Simulation summary

an isolated pair of neutral Na and Sb atoms, lowest electronic state found, spin-unrestricted by scalar-relativistic Hartree-Fock (remark: unlike r2SCAN's) => excess of α over β electrons at an interatomic distance of 0.3 Å 0.00, excess of α over β electrons at an interatomic distance of 1.5 Å 2
bare Si(100) p(2×2) surface with tilted dimers, surface Si atom (bonded to 3 Si, and to C of the adsorbate; 0.2 Å below the adsorbate-free surface's top heavy atom; one of 2 alike) beside reacted InMe3 (split into CH3In (on Si) and 2 × CH3 (on Si)), 0.85 nm⁻² coverage by PBEsol ΔSCF on r2SCAN+rVV10 geometries (remark: its lab check passed, but had no case like this; other products may be lower) => Si 2p3/2 BE (vs. E_vac of the adsorbate-free surface, one-point calibration to experiment) 104.48 eV, XPS chemical shift of Si 2p3/2 from the substrate component 0.14 eV
an isolated pair of neutral S and Zr atoms, lowest electronic state found, relative to the separate atoms by scalar-relativistic CCSD(T) (remark: not checked against measurements) => interatomic potential at 0.5 Å 1215.3 eV, interatomic potential at 0.6 Å 692.9 eV, interatomic potential at 0.7 Å 430.4 eV, interatomic potential at 0.8 Å 279.6 eV, interatomic potential at 0.9 Å 182.5 eV, interatomic potential at 1 Å 118.0 eV
atomic Br adsorbed on Si/Ti-terminated C54-TiSi2(131) (axes a < b < c) by detailed balance with unit sticking on RPBE//rev-vdW-DF2 (remark: the same calculation in rev-vdW-DF2 missed its lab check on binding energies) => log10 k_des (s⁻¹) at 200 °C -21.0, log10 k_des (s⁻¹) at 300 °C -14.9, log10 k_des (s⁻¹) at 400 °C -10.6